First-principles data

O on N's site with added H near the interface of Si3N4 on the polar faces of Al0.25Ga0.75N, cation-polar (0001) Al0.25Ga0.75N/Si3N4 interface #1, site 4.1 Å into Al0.25Ga0.75N by HSE06 (remark: one site in one model; not checked against measurements) → binding energy (positive if bound) relative to a free H atom (charge +1 before and after) -0.19 eV
reaction Al(C2H5)3* → Al(C2H5)2* + C2H5* on Al-terminated γ-TiAl(110) precovered with 6.6 C2H5 per nm², cell cross-section 1.37 nm^2 by RPBE//rev-vdW-DF2 (remark: the barrier may be too high, as the path starts above the reactants' lowest state; the saddle has no imaginary mode on a rigid slab; the surface itself rearranges; the layer rearranges into a higher form than its reference, and a lower one may exist; may include a further rebuilding of the surface) → energy of the transition state relative to the gas-phase reactant 5.55 eV
amorphous mixed oxide of indium, gallium and zinc in the atomic proportions 3:1:2, O atom (bonded to 3 In and 1 Zn; to 2 In and 1 Zn without the defect; 2.74 Å from the defect) at interstitial H (charge +1; as a hydroxyl; nearest metals Zn at 2.5 Å, In at 2.5 Å, In at 2.8 Å, In at 2.9 Å and Ga at 2.9 Å) by r2SCAN (remark: such values missed their lab check; a learned potential made the glass; the sign means little, as η is near 1) → quadrupole coupling C_Q of ¹⁷O 3.27 MHz, field-gradient asymmetry η 0.98
diamond (C), C–Mg defect pair (C_i–Mg_C), lowest-energy configuration for each charge state by HSE06 → lowest principal value of the elastic dipole (positive if it expands the crystal) (charge -2, Fermi level at the valence band top) 32.2 eV, middle principal value of the elastic dipole (positive if it expands the crystal) (charge -2, Fermi level at the valence band top) 43.4 eV, highest principal value of the elastic dipole (positive if it expands the crystal) (charge -2, Fermi level at the valence band top) 96.2 eV
α-cristobalite SiO2(101) with OSi(CH3)3 and OH surface densities of 2.4 and 2.4 nm⁻², respectively, band of the symmetric C-H stretch of CH3 bonded to Si (the higher in wavenumber of 2 such; 2 modes per cell) at the reacting site after the step O-H* + HfCl4 → O-HfCl3* + HCl, supercell cross-section 1.6 nm² by r2SCAN+rVV10 (remark: such values missed their lab check in r2SCAN+rVV10; one of several forms of this termination; the product may have lower forms) → harmonic wavenumber of the band's lowest mode 3016 cm-1, harmonic wavenumber of the band's highest mode 3021 cm-1
N on Si's site near the interface of pseudomorphic Si0.75Ge0.25 on Si(001), depth in Si0.75Ge0.25 = 7.9 Å relative to interface 1, first-shell neighbours 1×Ge, 3×Si by HSE06 (remark: one site in one model; this method missed its lab check) → transition level above valence band of Si (0/-1) 0.84 eV, transition level below conduction band of Si (0/-1) 0.29 eV
tetragonal TaTiN2 (space group I41/amd), Nb replacing Ta (Nb_Ta), chemically ordered alloy by PBEsol on r2SCAN geometries (remark: not checked against measurements) → solution energy (against bulk Nb and bulk Ta) 0.15 eV
precursor complex in the gas-phase ligand metathesis of PtH(CH3)(CO)2 with AlH3 giving PtH2(CO)2 and AlH2(CH3), calculated as a singlet by PBE0-D3(BJ)//ωB97X-D3(BJ) (remark: not checked against measurements) → enthalpy at 298 K relative to the separated reactants -47.0 kJ/mol